Task: estimate the DFT (r2SCAN) result for trigonal BaGe2Si2 (space group P-3m1).
Answer: E_f -0.16 eV atom⁻¹

Q: What does hybrid DFT (HSE06) give for trigonal La2Ag2SiSn (space group P3m1) (remark: doubtful: it includes the strain energy of another functional's geometry)?
A: The E_f is -0.66 eV atom⁻¹.

Q: What does PET-OMat-S (machine-learned potential) give for tetragonal SnCu2Ca (space group P4/mmm)?
A: The E_f is -0.08 eV atom⁻¹.

Q: What does r2SCAN+SOC give for rhombohedral In2YRbI6 (space group R3)?
A: The E_f is -1.32 eV atom⁻¹.

Q: What does DFT (r2SCAN) give for orthorhombic Al2InSc3N6 (space group Pmmm)?
A: The E_f is -1.45 eV atom⁻¹.

Q: What does rSCAN give for hexagonal Rh3W (space group P63/mmc) (remark: doubtful: it includes the strain energy of another functional's geometry)?
A: The E_f is -0.27 eV atom⁻¹.

Q: What does DFT-LDA give for hexagonal LuKO2 (space group P63/mmc)?
A: The E_f is -3.08 eV atom⁻¹.

Q: What does DFT (r2SCAN) give for monoclinic GaIn3S2Se4 (space group Cm)?
A: The E_f is -0.68 eV atom⁻¹.

Q: What does DFT (r2SCAN) give for tetragonal Li4SSe (space group P4/mmm)?
A: The E_f is -1.49 eV atom⁻¹.

Task: estimate the DFT-LDA result for tetragonal Pt2FeNb (space group P4/mmm).
Answer: E_f -0.51 eV atom⁻¹

Q: What does DFT-LDA give for trigonal CaSrNBr (space group P-3m1)?
A: The E_f is -1.92 eV atom⁻¹.

Task: estimate the RPA@PBEsol result for cubic PtNi4Ti (space group F-43m) (remark: doubtful: it includes the strain energy of another functional's geometry).
Answer: E_f -0.38 eV atom⁻¹

Task: estimate the PET-MAD-S 1.6 (machine-learned potential) result for monoclinic Cd2AsP3 (space group C2).
Answer: E_f -0.15 eV atom⁻¹

Q: What does PET-OMat-S (machine-learned potential) give for tetragonal cobalt distannide (space group I4/mcm)?
A: The E_f is -0.07 eV atom⁻¹.

Task: estimate the r2SCAN+D4 result for tetragonal GaCuKBO4 (space group I-4).
Answer: E_f -1.77 eV atom⁻¹

Q: What does hybrid DFT (HSE06) give for orthorhombic ZnAuNi2 (space group Cmmm)?
A: The E_f is -0.03 eV atom⁻¹.

Q: What does r2SCAN+D3(BJ)-ATM give for tetragonal OsK2O2Br4 (space group I4/mmm)?
A: The E_f is -1.38 eV atom⁻¹.

Task: estimate the DFT-LDA result for orthorhombic HfSi2GeO8 (space group Cmm2) (remark: doubtful: it includes the strain energy of another functional's geometry).
Answer: E_f -2.97 eV atom⁻¹

Task: estimate the DFT (PBEsol) result for rhombohedral IrSm6O12 (space group R-3) (remark: doubtful).
Answer: E_f -2.74 eV atom⁻¹

Q: What does vdW-DF3-opt1 give for In2PdClBr3 (space group Amm2)?
A: The E_f is -0.74 eV atom⁻¹.

Task: estimate the hybrid DFT (HSE06) result for trigonal Ga2InScN4 (space group P3m1) (remark: doubtful: it includes the strain energy of another functional's geometry).
Answer: E_f -0.63 eV atom⁻¹

Q: What does hybrid DFT (HSE06) give for Pt3Pd3Ag3In2Ga (space group Cmm2)?
A: The E_f is -0.45 eV atom⁻¹.

Q: What does optB88-vdW give for monoclinic VTaMgO2F8 (space group Cm) (remark: doubtful: it includes the strain energy of another functional's geometry)?
A: The E_f is -3.19 eV atom⁻¹.

Task: estimate the PET-OMat-S (machine-learned potential) result for tetragonal Ni2PdCo (space group P4/mmm).
Answer: E_f 0.05 eV atom⁻¹

Task: estimate the revTPSS result for tetragonal Al2HgTe4 (space group P-42m) (remark: doubtful: it includes the strain energy of another functional's geometry).
Answer: E_f -0.33 eV atom⁻¹

Task: estimate the AM05 result for tetragonal IrHf2 (space group I4/mmm).
Answer: E_f -0.63 eV atom⁻¹

Q: What does DFT (PBEsol) give for tetragonal PdMoV (space group P4/nmm)?
A: The E_f is -0.16 eV atom⁻¹.

Q: What does vdW-DF3-opt1 give for hexagonal PtRu2 (space group P-6m2)?
A: The E_f is 0.04 eV atom⁻¹.

Task: estimate the DFT (PBEsol) result for rhombohedral InY2N (space group R-3m).
Answer: E_f -1.15 eV atom⁻¹

Q: What does TPSS give for trigonal Al2Ta3Ti3C4 (space group P3m1)?
A: The E_f is -0.79 eV atom⁻¹.

Task: estimate the PET-MAD-S 1.6 (machine-learned potential) result for BaVN3 (space group Cmcm).
Answer: E_f -1.03 eV atom⁻¹

Task: estimate the hybrid DFT (HSE06) result for rhombohedral GaAl6P3As4 (space group R3m) (remark: doubtful: it includes the strain energy of another functional's geometry).
Answer: E_f -0.64 eV atom⁻¹